DFT results

trigonal Al₃Be₂PN₆ (P31m), cobalt interstitial defect (Coᵢ) by the study of a defect (r2SCAN, against HSE06's band edges) → defect's formation energy in mid-gap, under the growth that favours it 4.84 eV, mid-gap cost of interstitial Co from its element 4.78 eV
tetragonal Ta₁₁Hf₂Mg₂Na (P4/mmm) by r2SCAN → density 12.46 g/cm³, energy above competing phases 61 meV/atom, cohesive energy 6.49 eV/atom, states at Fermi level 1.03 per eV per atom
hexagonal Mo₃Ti₁₈CsC₁₈O₆ (P6̄2m) by r2SCAN → formation energy -1.35 eV per atom
orthorhombic Na₂CsBO₃ (Pmmn) by r2SCAN → density 2.83 g/cm³, energy above competing phases 158 meV/atom, cohesive energy 4.48 eV/atom